First-principles data

Calculations on PbGe₂Se₃ (space group #63) with optPBE-vdW (remark: doubtful: it includes the strain energy of another functional's geometry) yield a mixing enthalpy with respect to P63/mmc PbSe and P63/mmc GeSe of 17.61 meV per atom.